DFT results

compound; symmetry; case; functional; remark; result
Co1 Pt8(100) surface; #139; 8.2 Å thick film; DFT (PBEsol); -; net magnetic moment 0.5 μB per atom
Al20 La7 Pt28 Sn1; #148; -; r2SCAN meta-GGA; -; density of states within about 0.4 eV of the Fermi level 0.272 states/eV per atom
H2 Pu1; #225; W at the Pu position, site fraction 1/8; HSE12; not the ground state; "density of states within about 0.4 eV of the Fermi level 0.184 states/eV per atom; spin polarisation near the Fermi level 4.15 %; net spin moment of the cell 38.54 μB; largest spin moment on one atom 4.434 μB"
Cu1 Sb1 Te1; #62; -; DFT (PBEsol); -; bulk modulus 53 GPa
Ag1 Al1 Zr1(11-20) surface; #194; 6.8 Å thick film; MS0; -; density of states within about 0.2 eV of the Fermi level 0.991 states/eV per atom
Ba5 Ca4 Sr4; #2; neutral vacancy on the Ca sublattice (site 1 of 2), 26-atom host supercell; r2SCAN meta-GGA; -; "mean outward shift of the defect site's first shell of neighbours -0.246 Å; largest shift of a host atom 0.825 Å"
Mn6 Nb7(10-11) surface; #166; 8.4 Å thick film; DFT (PBEsol); -; work function 4.2 eV
Ba3Mg4La; P4/mmm; (110) surface, 14.6 Å film; HSE06 hybrid DFT; -; work function 2.6 eV
Be1 Se1 Te3 Zn3; #8; -; DFT (PBEsol); -; mean electron effective mass 0.15 electron masses
H1 In1 O2; #198; Pb at the In position, site fraction 1/8; HSE06 hybrid DFT; doubtful: it includes the strain energy of another functional's geometry; substitution energy 2.7 eV
In4 S3 Te1; #6; Bi at the Te position, site fraction 1/4; r2SCAN meta-GGA; -; substitution energy 1.8 eV
In3 Mg2 Rh1; #51; -; DFT-LDA; -; density of states within about 0.4 eV of the Fermi level 0.349 states/eV per atom
Cu3 Hf1 Ti1(100) surface; #129; 6.3 Å thick film; DFT (PBEsol); -; work function 3.9 eV
C7 Si6 Ti1; #44; Ge at the C position (site 4 of 4), 14.3% Ge doping; DFT (PBEsol); -; computed gap between filled and empty levels 0.198 eV
Br1 Co1 Te1; #12; atomically thin sheet, N = 2 layers; r2SCAN meta-GGA; -; electron affinity 4.4 eV
MnPt4Ni4; I4/mmm; -; r2SCAN meta-GGA; -; volume 13 Å³ per atom